Calculated properties

| compound | space group | method | result |
|---|---|---|---|
| La2Mn3CuGe4 | P-4m2 | DFT-r2SCAN | elastic constant (C11) 166 GPa; elastic constant (C12) 37.7 GPa; elastic constant (C13) 55.0 GPa; elastic constant (C33) 129 GPa; elastic constant (C44) 61.7 GPa; elastic constant (C66) 53.3 GPa |
| Pt$_6$Ca$_3$Si$_2$ | Im$\bar{3}$m | DFT-r2SCAN | elastic constant (C11) 200 GPa; elastic constant (C12) 99.9 GPa; elastic constant (C44) 74.4 GPa |
| YPt2B2 | C2/c | DFT-r2SCAN | elastic constant (C11) 315 GPa; elastic constant (C12) 131 GPa; elastic constant (C13) 122 GPa; elastic constant (C22) 201 GPa; elastic constant (C23) 175 GPa; elastic constant (C33) 337 GPa |
| Cr2FeAl | Immm | DFT-r2SCAN | elastic constant (C11) 196 GPa; elastic constant (C12) 107 GPa; elastic constant (C13) 44.0 GPa; elastic constant (C22) 280 GPa; elastic constant (C23) 37.9 GPa; elastic constant (C33) 265 GPa |
| CdCa$_2$O$_2$Cl$_2$ | C2/m | DFT-r2SCAN | elastic constant (C46) -3.3 GPa |
| C$_{18}$H$_{20}$CuN$_2$O$_4$ | P$\bar{1}$ | r2SCAN+rVV10 | elastic constant (C11) 28.9 GPa; elastic constant (C12) 14.3 GPa; elastic constant (C13) 4.2 GPa; elastic constant (C22) 18.6 GPa; elastic constant (C23) 7.7 GPa; elastic constant (C33) 26.4 GPa |
| mullite-type Mn$_2$YO$_5$ | - | r2SCAN+U | elastic constant (C11) 207 GPa; elastic constant (C12) 111 GPa; elastic constant (C13) 120 GPa; elastic constant (C22) 367 GPa; elastic constant (C23) 118 GPa; elastic constant (C33) 366 GPa |
| MnH2P2O7 | C2/c | r2SCAN+U | elastic constant (C44) 40.5 GPa; elastic constant (C55) 42.5 GPa; elastic constant (C66) 34.5 GPa; elastic constant (C15) -33.7 GPa; elastic constant (C25) -4.8 GPa; elastic constant (C35) -6.0 GPa |